Simulation summary

| formula | symmetry | theory | result |
|---|---|---|---|
| Ag8Au | I4/mmm | r2SCAN meta-GGA | nearest neighbours (Ag–Ag) 2.89 Å; nearest neighbours (Ag–Au) 2.90 Å |
| Bi2PdFr2 | Cmcm | r2SCAN+rVV10 | nearest neighbours (Pd–Bi) 2.75 Å; nearest neighbours (Fr–Pd) 3.46 Å; nearest neighbours (Fr–Bi) 3.96 Å |